DFT results

OH-terminated α-cristobalite SiO2(101) bearing 4.9 single Si–OH groups per square nanometer, O atom (in CH3O3Zn; bonded to C, O and Zn) of the adsorbed product of the step O-ZnMe* + O3 → O-Zn(OOOMe)* (earlier: ZnMe2 binds at O-H and loses Me as CH4), coverage 0.61 per nm² by r²SCAN ΔSCF on r²SCAN+rVV10 geometries (remark: not checked against measurements; the product may have lower forms) => initial-state component of the O 1s binding-energy shift with respect to O bonded to one other O in the free O3 molecule -0.32 eV